- Ti6CSb (space group R-3), As substituting for Sb, 1 in 4: HSE density of electronic states g(E) within roughly 0.4 eV on either side of the Fermi level 0.425 states/eV per atom
- ScAl5N6 (space group P31m), (10-10) surface, 4.8 Å film: GW (G0W0@r²SCAN) theoretical minimum direct band gap 4.430 eV
- TiVO$_4$ (010) (space group P2$_1$/m, monoclinic), thickness t = 9.2 Å: r²SCAN E$_{surf}$ 0.67 J m-2
- ZrTiSe2Te2 (space group P3m1): DFT-LDA density of electronic states g(E) within roughly 0.4 eV on either side of the Fermi level 0.438 states/eV per atom
- Sc$_4$Pd$_2$AuGa (10$\bar{1}$0) (space group R$\bar{3}$m, rhombohedral), thickness t = 4.0 Å: r²SCAN nearest-neighbor distance averaged over all atoms 2.668 Å, slab thickness between the outermost nuclei 2.740 Å, minimum interatomic distance 2.512 Å
- BaAl2S4 (space group Cccm): OFR2 average electron effective mass 0.69 m_0
- hexagonal Ni$_3$N, O dopant on a N site, substitution level 1/6: SOGGA density of electronic states g(E) within roughly 0.4 eV on either side of the Fermi level 0.723 states/eV per atom
- LiCo$_6$Ge$_6$ (space group P$\bar{3}$1m, trigonal), Ga dopant on a Ge site (site 3 of 3), substitution level 1/18: HSE density of electronic states g(E) within roughly 0.4 eV on either side of the Fermi level 0.279 states/eV per atom